Computed values

Q: What does PBEsol on HSE06 geometries give for a Si vacancy (charge -2; 4.9 Å into the Si0.5Ge0.5 from the interface; nearest its centre are Si at 1.8 Å, Si at 1.9 Å and Ge at 2.0 Å) in a stack of pseudomorphic Si0.5Ge0.5 on Si(001) (remark: atoms' shifts narrowly missed their lab check; one small model of the interface)?
A: The initial-state Ge 2p binding-energy shift caused by the defect (mean over 4 atoms 3.8 Å from the defect's centre, the lower in value of 2 sorts there) is -0.46 eV, the initial-state Ge 2p binding-energy shift caused by the defect (mean over 2 atoms 3.8 Å from the defect's centre, the higher in value of 2 sorts there) is -0.40 eV, the initial-state Si 2p binding-energy shift caused by the defect (one atom 3.8 Å from the defect's centre) is -0.41 eV, the initial-state Si 2p binding-energy shift caused by the defect (mean over 2 atoms 3.9 Å from the defect's centre) is -0.56 eV and the initial-state Si 2p binding-energy shift caused by the defect (one atom 4.4 Å from the defect's centre) is -0.35 eV.